Computed values

| crystal | case | theory | remark | result |
|---|---|---|---|---|
| CH$_{3}$CCH adsorbed on the Co/Si termination of CoSi$_{2}$(110) | - | rev-vdW-DF2 | - | shortest bond from adsorbate C to surface Si 1.88 Å; shortest bond from adsorbate C to surface Co 2.07 Å; C-H bond length within the adsorbate 1.10 Å; longest C-C bond length within the adsorbate 1.52 Å |
| CH$_{3}$N(CH$_{3}$)CH$_{2}$C(CH$_{3}$)O(ads) on (Ni,Si)-terminated NiSi(111) with O preadsorbed at 10.4 nm⁻² | 1.16 nm² cell | rev-vdW-DF2 | the surface itself rearranges; the layer rearranges into a lower form than its reference; the layer has a lower arrangement that the search missed; the search may have missed a lower arrangement of the layer; may include a further rebuilding of the surface | shortest bond from adsorbate C to surface Si 1.95 Å; shortest bond from adsorbate O to surface Si 1.65 Å; shortest bond from adsorbate N to surface Si 2.02 Å; C-C bond length within the adsorbate 1.53 Å; C-O bond length within the adsorbate 1.42 Å; longest C-N bond length within the adsorbate 1.52 Å |
| cyclo[CH(SiH$_{3}$)CHCHCHCH](ads) on Si-terminated MoSi$_{2}$(10-11) (hexagonal phase) | - | rev-vdW-DF2 | - | shortest bond from adsorbate C to surface Si 1.92 Å; longest Si-H bond length within the adsorbate 1.50 Å; Si-C bond length within the adsorbate 1.90 Å; longest C-C bond length within the adsorbate 1.56 Å |
| HCN adsorbed on Si-terminated C49-TiSi2(021) (axes a < c < b) | - | rev-vdW-DF2 | - | shortest bond from adsorbate C to surface Si 1.91 Å; shortest bond from adsorbate C to surface Ti 2.21 Å; shortest bond from adsorbate N to surface Si 1.81 Å; shortest bond from adsorbate N to surface Ti 2.16 Å; C-H bond length within the adsorbate 1.10 Å; C-N bond length within the adsorbate 1.39 Å |